Computed values

DFT-LDA gives a (110)-oriented Mg₂NiAg surface in P4/mmm (19.5 Å thick layer) a density of states within about 0.2 eV of the Fermi energy of 0.443 states/eV per atom.
HSE06 hybrid DFT gives Ga at the Si position (Ga_Si) in YRuPdSi₂ in I-4m2 (1/10 substitution) a density of states within about 0.4 eV of the Fermi energy of 0.301 states/eV per atom.